Simulation summary

We ran DD-PBE0 on HSE06 geometries on interstitial Sc in diamond cubic Si (space group Fd-3m) (charge 0, spin 3/2, about Td symmetry, nucleus: Si with 4 Si at 2.32 to 2.35 Å, 4.82 Å from the atom with the most spin, mean of 4 alike) (remark: the ground state is unsure; sensitive to the k-mesh; the isotropic part lacks core polarization) and found that its ²⁹Si isotropic hyperfine coupling constant is -6.70 MHz and its b(²⁹Si) (A∥ = a + 2b) is 0.14 MHz.